{"compound": "bilayer As2PO5(OH)", "method": "r2SCAN+rVV10", "work of separation [J/m^2]": 0.201, "shear stiffness Ks [GPa/nm]": 17.4, "vertical distance between the layers' facing surface atoms [Å]": 1.589}
{"compound": "Ti2Pd3 on α-Ga2O3(0001)", "method": "r2SCAN with HSE06 band edges", "remark": "this method failed its lab check", "n-SBH [eV]": 0.33, "p-SBH [eV]": 4.29}
{"compound": "Co(0001) on BeAl2O4(100) (olivine structure)", "method": "r2SCAN+rVV10 with HSE06 band edges", "n-SBH [eV]": 5.11}
{"compound": "film of ScRh3 on 3C-SiC(110)", "method": "r2SCAN", "interface energy E_int [J/m^2]": 1.17}
{"compound": "film of TiAl on InP(110)", "method": "r2SCAN with HSE06 band edges", "remark": "this method failed a lab check: a barrier's change between two contacts on one III–V crystal; this method failed a lab check: a barrier's change between two nitrides or other such compounds on Si or Ge", "n-SBH [eV]": 0.24, "p-SBH [eV]": 1.09}
{"compound": "crystalline TaTiN2 on amorphous ZrO2 with 4.5 O/nm² between them", "method": "r2SCAN", "remark": "a learned potential made the glass", "workfunction of the detached gate metal [eV]": 6.139}
{"compound": "PbZr0.5Ti0.5O3/KNbO3 heterojunction on a (001) GdScO3 substrate", "method": "a dielectric-dependent hybrid with spin–orbit coupling", "ΔEv (PbZr0.5Ti0.5O3 relative to KNbO3) [eV]": 0.920, "theoretical band gap of PbZr0.5Ti0.5O3 [eV]": 3.102, "theoretical band gap of KNbO3 [eV]": 2.932}
{"compound": "orthorhombic HfTe5(021) on a cubic CdTe(110) substrate", "method": "r2SCAN+rVV10", "remark": "this method failed a lab check: work of separation", "work of separation [J/m^2]": 0.16}
{"compound": "a-P0.9Nb0.1O2.5 on 1L MoSe2", "method": "r2SCAN", "remark": "a learned potential made the glass; this method failed its lab check", "gate insulator density ρ_ins [g cm⁻³]": 1.990, "high-frequency dielectric constant of the insulator": 2.057}
{"compound": "film of La2Sn5 on Ga2AsSb(001)", "method": "r2SCAN with HSE06 band edges", "remark": "this method failed its lab check", "n-SBH [eV]": 0.05, "p-SBH [eV]": 0.36}
{"compound": "Fm-3m Pt(110) on Pnma Sb2S3(100)", "method": "r2SCAN+rVV10", "remark": "this method failed a lab check: work of separation", "work of separation [J/m^2]": 1.78}
{"compound": "cubic BaZrO3(100) on trigonal BaMg2P2(10-11)", "method": "r2SCAN+rVV10 with HSE06 band edges", "ΔEv (BaZrO3 relative to BaMg2P2) [eV]": -3.00, "ΔEc (BaZrO3 relative to BaMg2P2) [eV]": -0.08}
{"compound": "I41md TaP(101) on R-3m CuGaO2(11-20)", "method": "r2SCAN+rVV10", "remark": "this method failed a lab check: work of separation", "work of separation [J/m^2]": 1.98}
{"compound": "P4/mbm Mo3B2(201) on Pm-3m SrZrO3(110)", "method": "r2SCAN+rVV10", "shortest nearest-neighbor distance across the interface [Å]": 2.11, "interface dipole potential [eV]": 1.75}
{"compound": "cubic TiCoSb(100) on an orthorhombic LaOS(201) substrate", "method": "r2SCAN+rVV10", "work of separation [J/m^2]": 1.78, "shortest nearest-neighbor distance across the interface [Å]": 1.74, "interface dipole potential [eV]": 0.20}
{"compound": "Cd0.0625Mg0.9375S0.75Te0.25/CdS heterojunction on a (001) InP substrate", "method": "HSE06 with spin–orbit coupling", "ΔEc (CdS relative to Cd0.0625Mg0.9375S0.75Te0.25) [eV]": -1.281, "ΔEv (Cd0.0625Mg0.9375S0.75Te0.25 relative to CdS) [eV]": 0.399, "theoretical band gap of Cd0.0625Mg0.9375S0.75Te0.25 [eV]": 2.974, "theoretical band gap of CdS [eV]": 2.092}
{"compound": "F-43m GaSb(111)B on P63mc CdSe(0001)A", "method": "r2SCAN+rVV10", "work of separation [J/m^2]": 1.19, "shortest nearest-neighbor distance across the interface [Å]": 2.51, "interface dipole potential [eV]": 0.34}
{"compound": "Fm-3m PtIn2(111) on F-43m GaP(111)B", "method": "r2SCAN+rVV10", "remark": "this method failed a lab check: work of separation", "work of separation [J/m^2]": 1.48}
{"compound": "La on In2AsP(001)", "method": "r2SCAN", "interface energy E_int [J/m^2]": -3.74}
{"compound": "orthorhombic Pd7Se4(100) contact on triclinic HfZrO4(001) [baddeleyite (001)]", "method": "r2SCAN+rVV10 with HSE06 band edges", "remark": "this method failed a lab check: a barrier's change between two metals on one substrate", "n-SBH [eV]": 1.99, "p-SBH [eV]": 3.38}
{"compound": "YGe on β-Ga2O3(-201)", "method": "r2SCAN", "interface energy E_int [J/m^2]": -4.35}
{"compound": "film of Ni5Ga3 on c-BN(001)", "method": "r2SCAN with HSE06 band edges", "remark": "this method failed its lab check", "n-SBH [eV]": 3.07, "p-SBH [eV]": 2.71}
{"compound": "tetragonal HfO2(001) on a hexagonal WC(10-10) substrate", "method": "r2SCAN+rVV10", "remark": "this method missed its lab check", "bulk static εzz of the film material (z along the film normal)": 16.9, "surface-normal component of the film material's bulk electronic dielectric tensor": 4.48}
{"compound": "orthorhombic SrZnO2(001) on an orthorhombic BaGeO3(001) substrate", "method": "r2SCAN+rVV10", "work of separation [J/m^2]": 1.29, "shortest nearest-neighbor distance across the interface [Å]": 2.47, "interface dipole potential [eV]": 0.94}